DFT results

* EtSH adsorbed on bare β-Ga2O3(010), associative (non-dissociative) adsorption at 0.73 nm⁻²: r2SCAN+rVV10 (remark: the surface is metastable, as it has a lower form; at best metastable, as a reacted form is lower in r2SCAN+rVV10) length of the shortest adsorbate-to-surface S-Ga bond 2.38 Å, min. d(H···O), H-bond with the adsorbed molecule's S-H as the donor 1.78 Å, maximum change in S–H bond length upon adsorption 0.036 Å, maximum change in S–C bond length upon adsorption 0.012 Å